At the PBE0-D3(BJ)//ωB97X-D3(BJ) level, the gas-phase dissociative ionization e⁻ + AlMe2(NCO) → AlMe2 + NCO⁺ + 2 e⁻ (remark: not checked against measurements) shows a thermochemical threshold energy at 0 K of 17.04 eV.
According to B2GP-PLYP-D3(BJ)//ωB97X-D3(BJ), dissociative electron attachment to gas-phase CF$_{3}$CH=CHF forming CF$_{3}$CCHF⁻ + H (parent molecule: (E)-1,3,3,3-tetrafluoropropene) (remark: not checked against measurements) has a thermochemical threshold energy at 0 K of 2.29 eV.
At the HSE level, boron-doped wurtzite GaN (16.7% of cation sites) (0 GPa, Ga$_{40}$B$_{8}$N$_{48}$ quasirandom supercell, single configuration) (remark: not checked against measurements) shows a longitudinal sound speed along c at open circuit of 8.28 km/s.
At the rev-vdW-DF2//r2SCAN+rVV10 level, the reaction Si3H8(g) → SiH(SiH3)2* + H* (dissociative adsorption; SiH(SiH3)2 goes to the Ge atom and H to the Si atom) at neighbouring atoms of two dimers in one row (bare Si and bare Ge) on clean silicon (001) surface with a 2×1 reconstruction (A = 2.36 nm² per surface cell) (remark: not checked against measurements) shows an adsorption energy before reaction (negative if bound) of -0.76 eV.
At the transition-state theory on r2SCAN+rVV10 level, the reaction Si-C + NH3 → Si-NH2 + H-C of one molecule with one Si-C bond in hydrogenated amorphous silicon carbon nitride (SiCN:H) with 39 at.% H (model composition Si$_{36}$N$_{22}$C$_{28}$H$_{54}$) (single site chosen for a low-energy transition state: bond length 1.92 Å, Si under attack with 2 N and 2 C neighbors, departing C with 1 H and 3 Si neighbors and angles to the bond of 93°, 102° and 146°) (remark: not checked against measurements; the glass is a bond-switching model; no tunnelling or back reaction) shows a log10 of the prefactor in s⁻¹ (including the zero-point term, 25 °C) of 11.6, a log10 of the rate constant in s⁻¹ (once the molecule is beside the bond, 400 °C) of 1.5, a log10 of the rate per bond in s⁻¹ (in equilibrium with the gas at 1 bar, 400 °C) of -0.6, a log10 of the prefactor in s⁻¹ (including the zero-point term, 400 °C) of 10.7, a log10 of the rate constant in s⁻¹ (once the molecule is beside the bond, 900 °C) of 5.2 and a log10 of the rate per bond in s⁻¹ (in equilibrium with the gas at 1 bar, 900 °C) of 2.0.
At the transition-state theory with Eckart tunneling on PBE0-D3(BJ)//ωB97X-D3(BJ) level, the gas-phase reaction HfCpCl3 + cyclo[CH2SiH2CH2SiH2] → Hf(CH2SiH2CH2SiH2(cyclo[CHCHCHCHCH]))Cl3 (second reactant: a molecular model of a carbosilane ring of two Si; surface modeled: a low-k organosilicate) (remark: not checked against measurements; another of the model's groups binds in the highest saddle, which may lie too low) shows a log10 of the rate constant in cm³ molecule⁻¹ s⁻¹ (100 °C, high-pressure limit) of -43.9, a log10 of the rate constant in cm³ molecule⁻¹ s⁻¹ (200 °C, high-pressure limit) of -38.0, a log10 of the rate constant in cm³ molecule⁻¹ s⁻¹ (300 °C, high-pressure limit) of -34.2 and a log10 of the rate constant in cm³ molecule⁻¹ s⁻¹ (400 °C, high-pressure limit) of -31.4.
At the HSE06 on r2SCAN geometries level, the recoil ejection of H3O from the surface of α-quartz SiO2(0001) with 9.7 geminal silanols per nm², then modified (added HCl: 4.2 per nm²) (kick along the outward normal to the group H3O as a whole, which has no covalent bonds to the surface and whose O is outermost, 1.44 nm² cell at 0 K) (remark: not checked against measurements; it's an ion on the surface but leaves neutral, so this includes moving an electron) shows a frozen-atom removal energy (to take neutral H3O far away with every atom frozen) of 6.79 eV.
According to ωB97M-V/SMD//B3LYP-D4, the aqueous reaction of H$_{2}$O$_{2}$ with GeH(GeH$_{3}$)(OH)-GeH$_{3}$ (a model cluster for germanium) that oxidizes the Ge–Ge bond (1 M etchant, +3 explicit H2O, multi-step oxidation) (remark: this method missed its lab check; the change with temperature is unreliable; ωB97M-V's barriers for Ge and SiGe are far above those from measured etch rates) has a Gibbs energy barrier at 80 °C (largest rise from the reactants or any minimum reached first) of 160.5 kJ/mol and a log10 of the Eyring rate per bond in s⁻¹ (80 °C, 1 mol/L of etchant) of -10.9.
At the HSE level, the W$_{\mathrm{i}}$ defect in GaN (gallium nitride) (at the global minimum of its migration energy profile) (remark: not checked against measurements) shows a relaxation volume (charge +3, Fermi level at the valence band top) of 21.1 Å³ and a relaxation volume (charge +3, Fermi level at the conduction band bottom) of 39.4 Å³.
According to LDA, polar orthorhombic (Pca21) Hf0.5Zr0.5O2 with Gd on 12.5% of the cation sites and Ta on 12.5% of the cation sites (stress-free, one quasi-random Hf12Zr12Gd4Ta4O64 cell, uniform polarization reversal with oxygen crossing the cation planes, through Pbcm) (remark: not checked against measurements) has a switching barrier of 128.5 meV per formula unit, an energy of the reversed state relative to the start, with the dopants left in place of 0.3 meV per formula unit and a spontaneous polarization (half the charge switched along c) of 66.5 μC/cm².
According to RPBE//r2SCAN+rVV10, the reaction Cu(hfac)2* → Cu vacancy + Cu(hfac)2(g) at a top Cu atom (originally bonded to 4 Cl) on CuCl2(001) (1.67 nm² cell) (remark: not checked against measurements; a lower magnetic state may exist; its electronic state is in doubt) has a desorption energy of the etch product of -1.06 eV.
At the HSE06 on r2SCAN geometries level, an O atom (bonded to 2 In and 1 Ga; 3.40 Å from the defect) at an O vacancy (charge +2; the missing O was bonded to 2 In and 1 Zn; nearest metals Zn at 2.0 Å, In at 2.4 Å, In at 2.5 Å, In at 3.4 Å and In at 3.5 Å) in amorphous oxide with a metal composition of In:Ga:Zn = 5:1:3 (remark: such values missed their lab check; a learned potential made the glass) shows a quadrupole coupling C_Q of ¹⁷O of 5.42 MHz.
According to r2SCAN+rVV10 on rescaled PBEsol geometries, the open step along [11-2] on the (111) surface of NiSi2 (fluorite structure, unreconstructed, terrace ending in a whole Si-Ni-Si layer, one layer high, from the vicinal (021) surface with terraces 3.8 Å wide, second lowest-energy edge termination in PBEsol at midway chemical potentials, whose least coordinated atom is Ni with 4 neighbours, with 1 fewer Si atom per period than the crystal and its terraces would have) (remark: this method missed its lab check) has a step formation energy per period (chemical potentials midway between the pure elements' limits) of 1228 meV, a step formation energy per length (chemical potentials midway between the pure elements' limits) of 186.5 meV/Å, a step formation energy per period (Ni-rich, at pure Ni's chemical potential) of 956 meV and a step formation energy per period (Si-rich, at pure Si's chemical potential) of 1499 meV.
According to r2SCAN+rVV10, CF$_{2}$ adsorbed on a bare AlN(10$\bar{1}$0) slab (associative (non-dissociative) adsorption at 1.08 nm⁻²) (remark: at best metastable, as a reacted form is lower in r2SCAN+rVV10) has a net Bader charge on the adsorbate of -0.49 e and a vacuum level shift on adsorption of 0.54 eV.
At the rev-vdW-DF2 level, a 5-layer stack of WSe2 in AbA BcB AbA BcB CbC stacking (site letters run upward through the stack, cations lowercase and anions uppercase) (remark: not checked against measurements) shows a valence band maximum relative to the vacuum above of -5.109 eV and a conduction band minimum relative to the vacuum above of -4.051 eV.
At the PBEsol on r2SCAN geometries level, Ir-for-W substitution in amorphous Ta$_{40}$W$_{35}$Si$_{25}$ (mean of the per-site values) (remark: not checked against measurements; a learned potential made the glass; only 2 sites gave a value; sites were chosen for an easy hop of the host's atom) shows a binding energy to a neighbouring W vacancy (positive if they attract) of 0.20 eV, a barrier to hop into a neighbouring W vacancy of 1.32 eV and an activation energy of the vacancy hop relative to W's own (barrier difference less binding) of -0.37 eV.